Simulation summary

Within r2SCAN, the point defect Al(Mg) (site 2 of 3) in Ba2Mg3Si4 (C2/m, no. 12) (16.7% Al substitution) is found to have a density of states within about 0.4 eV of the Fermi energy of 0.289 states/eV per atom. Within MS1, the point defect Ca(Ga) in B2 CoGa (Pm-3m, no. 221) (25% Ca substitution) is found to have a density of states within about 0.4 eV of the Fermi energy of 0.361 states/eV per atom. Ga substituting for Al in La2Ni4AlP3 (P-4m2) (1 in 4) was studied in r2SCAN, where its density of states within about 0.4 eV of the Fermi energy equals 0.541 states/eV per atom. MnSnIn4S8 (R3m) was studied in TM (remark: not the ground state), where its density of states within about 0.4 eV of the Fermi energy equals 0.294 states/eV per atom, its spin polarization around the Fermi energy equals -50.80 % and its largest atomic spin magnetic moment equals 1.532 Bohr magnetons. The point defect Cr(Fe) in Fe2PtPdSi2 (P4mm, no. 99) (1/8 substitution) was studied in HSE06 (remark: doubtful: the cell isn't fully relaxed), where its density of states within about 0.4 eV of the Fermi energy equals 0.321 states/eV per atom, its spin polarization around the Fermi energy equals -17.62 %, its cell spin magnetic moment equals 21.34 Bohr magnetons and its largest atomic spin magnetic moment equals 3.181 Bohr magnetons. Within HSE12s, the point defect Cs(Ba) in BaCuSi (P213, no. 198) (1/8 substitution) is found to have a density of states within about 0.4 eV of the Fermi energy of 0.483 states/eV per atom. AuCd2GaO4 (Aem2, no. 39) was studied in SCAN+rVV10, where its density of states within about 0.4 eV of the Fermi energy equals 0.236 states/eV per atom. The point defect Cu(Ag) (site 2 of 2) in Ag3SnSe4 (I-42m, no. 121) (1/12 substitution) was studied in r2SCAN, where its density of states within about 0.4 eV of the Fermi energy equals 0.538 states/eV per atom.